Calculated properties

MgAu3Cu (C2/c), neutral copper-on-magnesium antisite, 30-atom supercell, referenced to the pure elements
functional: HSE06
remark: doubtful: it includes the strain energy of another functional's geometry
energy of formation: 1.15 eV

anti-ThCr2Si2-type La2BiO2, vanadium incorporated on the lanthanum sublattice, sublattice concentration 1/10
functional: r2SCAN
DOS within ~0.4 eV of E_F: 0.193 states/eV per atom
spin polarization near the Fermi level: 15.73 %
total spin moment per cell: 2.038 μB
max. atomic spin moment m_s: 1.602 μB

ordered InSe0.5S0.5 (Pmn2_1)
functional: MACE-MPA-0+D3(BJ) (machine-learned potential)
remark: without LO-TO splitting
ω_max(Γ): 282 cm-1

Pt3TeS3Se2 (P3m1), neutral fluorine in an interstitial position, 36-site supercell
functional: rVV10
DOS within ~0.4 eV of E_F: 0.215 states/eV per atom

AgCdAlTe3 (010) (Cm), 11.1 Å thin film
functional: PBEsol
surface energy: 0.28 J m-2

InSn3 (I4/mmm), cadmium incorporated on the indium sublattice, sublattice concentration 1/9
functional: PBEsol
energy of substitution: 0.18 eV

CaPtPdIn (F-43m), (110) surface, 9.4 Å film
functional: rev-vdW-DF2
remark: doubtful: it includes the strain energy of another functional's geometry
surface energy: 0.83 J m-2

Hf2CrSi2 (P4/mbm)
functional: HSE06
calculated band gap: 0.00 eV

Y8ZnAl2 (C2/m)
functional: HSE06
calculated band gap: 0.00 eV

SC16 GaAs, calcium incorporated on the gallium sublattice, sublattice concentration 1/16
functional: HSE06
calculated largest energy gap near the Fermi level: 0.207 eV
calculated highest occupied to lowest unoccupied eigenvalue gap: 0.000 eV
experiment: GaAs (phase not stated): band gap = 1.43 eV (low-temperature grown)

La2Ir4NiGe3 (P-4m2)
functional: r2SCAN+SOC
DOS within ~0.4 eV of E_F: 0.621 states/eV per atom

ZnSbI (Cmcm)
functional: PET-OMAD-S+D3(BJ) (machine-learned potential)
remark: without LO-TO splitting
ω_max(Γ): 233 cm-1

Ta2NbW5 (Pmm2), neutral tungsten-on-tantalum antisite (12-fold site), 32-atom supercell, referenced to the pure elements
functional: SOGGA
remark: doubtful: it includes the strain energy of another functional's geometry
energy of formation: -0.08 eV

ZnAl2SnO6 (R3), germanium incorporated on the tin sublattice, sublattice concentration 1/4
functional: HSE06
calculated largest energy gap near the Fermi level: 4.857 eV
calculated highest occupied to lowest unoccupied eigenvalue gap: 4.857 eV

ZrPd6Bi (P4/mmm), neutral palladium-on-bismuth antisite, 32-atom supercell, referenced to the pure elements
functional: HSE06
remark: doubtful: it includes the strain energy of another functional's geometry
energy of formation: 0.39 eV

Sc3CoIn2 (P4/mmm)
functional: vdW-DF2
DOS within ~0.2 eV of E_F: 0.491 states/eV per atom
spin polarization near the Fermi level: 2.69 %
max. atomic spin moment m_s: 1.015 μB